{"formula": "adsorbate-free amorphous Al₂O₃", "case": "top Al atom (originally bonded to 3 O) carrying 2 acnac (the surface has 2 H on its O atoms; acnac = 4-iminopent-2-en-2-olate), in-plane supercell area: 1.11 nm2", "xc": "r²SCAN+rVV10", "remark": "a state may be metastable; crowded by its periodic images; one patch of a glass that a learned potential made", "Bader charge of the Al atom [e]": 2.59, "total Bader charge of the ligands [e]": -1.72, "outward displacement of the Al atom [Å]": 0.78, "length of the Al atom's shortest bond to the surface [Å]": 1.82, "number of the Al atom's remaining bonds to the surface": 2}
{"formula": "α-AlF3(11-20)", "case": "top Al atom (originally bonded to 5 F) carrying 1 hfac (the surface has 1 F fewer), 1.39 nm² cell", "xc": "r²SCAN+rVV10", "Bader charge of the Al atom [e]": 2.65, "total Bader charge of the ligands [e]": -0.86, "outward displacement of the Al atom [Å]": 0.10, "length of the Al atom's shortest bond to the surface [Å]": 1.81, "number of the Al atom's remaining bonds to the surface": 4}
{"formula": "Al in place of Ti in a stack of (001) monoclinic HfO₂ between (111) TiN electrodes", "case": "electrode surface layer at interface 1, site coordination 1 Hf + 3 N + 1 O, 6.3×10¹³/cm²", "xc": "PBEsol", "remark": "one site in one model", "Bader charge of the Al atom [e]": 1.39}
{"formula": "amorphous AlOF", "case": "top Al atom (originally bonded to 4 F and 2 O) carrying 1 C2H5 (the surface has 1 F fewer), in a rebuilt form of the surface, 1.39 nm² cell", "xc": "r²SCAN+rVV10", "remark": "one site of one small amorphous model", "Bader charge of the Al atom [e]": 2.55, "total Bader charge of the ligands [e]": -0.74, "outward displacement of the Al atom [Å]": 0.07, "length of the Al atom's shortest bond to the surface [Å]": 1.84, "number of the Al atom's remaining bonds to the surface": 5}
{"formula": "zinc-blende Ge₀.₅Si₀.₅", "case": "aluminum in an interstitial position", "xc": "r2SCAN", "Bader charge of the Al atom (defect charge +1) [e]": 1.48}